Sr3Ca7Pt4 [C2/m] was studied in r2SCAN meta-GGA, where its ⟨V_Bader⟩(Sr) equals 24.2 Å^3, its ⟨V_Bader⟩(Ca) equals 20.5 Å^3 and its ⟨V_Bader⟩(Pt) equals 51.5 Å^3.
Pd8AuSb2 [Cm] was studied in r2SCAN meta-GGA, where its number of electrons in occupied 5p states per Sb atom equals 3.1 and its DOS-weighted average of E − EF over occupied Sb 5p states equals -4.61 eV.
Ti2CoNiPt2Al2 [P-4m2] was studied in r2SCAN meta-GGA (remark: metallic, and in good metals electrons carry most of the heat), where its bulk modulus divided by modulus of rigidity equals 3.14, its longitudinal speed of sound equals 5.27 km/s, its transverse sound velocity equals 2.49 km/s, its vm equals 2.81 km/s, its Debye characteristic temperature equals 347 K and its glass limit of κ_lat equals 0.99 W/(m·K).
Co2Al [Cmcm] was studied in r2SCAN meta-GGA, where its ⟨V_Bader⟩(Co) equals 14.5 Å^3 and its ⟨V_Bader⟩(Al) equals 5.5 Å^3.
Within r²SCAN+U, LiTl2MoF6 [Fm-3m] is found to have a rigidity modulus of 18.1 GPa, an elastic modulus of 48.8 GPa, a Poisson ratio (ν) of 0.34, a density ρ of 7.11 g/cm3, a bulk modulus under hydrostatic loading of 52.1 GPa and a universal elastic anisotropy (AU) of 1.0.
CrSbS2 [R-3m] was studied in r2SCAN meta-GGA, where its volume per atom equals 21.0 A^3/atom.
Within r2SCAN meta-GGA, Ta2NbP [Cmcm] is found to have an ε″ (interband, 3 eV) of 18 and an ε″ (interband, 5 eV) of 12.
Ni3Zn5 [I4/mmm] was studied in r2SCAN meta-GGA, where its Ni 3d partial density of states at the Fermi level per eV per Ni atom equals 0.50 and its Zn 3d partial density of states at the Fermi level per eV per Zn atom equals 0.008.